First-principles data

According to GGA-PBEsol, iron(III) oxide (R-3c) (+2% uniaxial strain along [11-20]) has a magnetization M of 0.40 μB/atom. As measured, unstrained Fe2O3 (α (hematite), R-3c) has a saturation moment per atom of 0.002 μB (in a saturating field, along perpendicular to [111], weak ferromagnetic moment of canted antiferromagnet).

At the GGA-PBEsol level, La2MnSb4 (P-4m2) (+5.4% shear strain between [100] and [001]) shows a magnetization M of 0.00 μB/atom.

According to r²SCAN, NaCrV2O7 (P2/c) has a magnetization M of 0.27 μB/atom.

According to GGA-PBE, manganese selenide (P63/mmc) (+1% biaxial strain in the (10-10) plane) has a magnetization M of 0.00 μB/atom.

At the GGA-PBEsol level, D03 Fe3Ga shows a magnetization M of 1.49 μB/atom.

According to PBE+U, MgCr2F10 (C2) has a magnetization M of 0.00 μB/atom.

At the AM05 level, CoNi (Pm-3m) shows a magnetization M of 1.14 μB/atom. Experimentally, Co0.5Ni0.5 (alloy, Fm-3m) has a saturation moment per atom of 1.14 μB.

At the PBE+U level, AgFeBO3 (P-1) shows a magnetization M of 0.00 μB/atom.

At the revPBE level, FePt2Ni (P4/mmm) (-1% uniaxial strain along [001]) shows a magnetization M of 1.18 μB/atom.

According to GGA-PBE, Fe3Ni3AlSb (Amm2) (-0.75% biaxial strain in the (001) plane) has a magnetization M of 0.79 μB/atom.

According to GGA-PBE, CoCuAl2 (P4/mmm) (at 6 GPa) (remark: doubtful) has a magnetization M of 0.07 μB/atom.

At the r²SCAN level, Na8Mn5O10 (Cm) shows a magnetization M of 0.74 μB/atom.

According to r2SCAN+rVV10, Cr2PBi (P-6m2) has a magnetization M of 1.65 μB/atom.

According to r²SCAN, VSi4C5 (Imm2) (on the lattice of NbSi4C5) has a magnetization M of 0.10 μB/atom.

At the GGA-PBEsol level, EuIn2Si2 (P4mm) shows a magnetization M of 1.37 μB/atom.

According to DFT-LDA, double perovskite barium nickel tungstate has a magnetization M of 0.20 μB/atom.